First-principles data

[RPBE//rev-vdW-DF2] elementary step SiHN(CH3)2* + * → N(CH3)2* + SiH* on Mo(321) (remark: not checked against measurements): energy change of the surface reaction, each species adsorbed on its own = -0.80 eV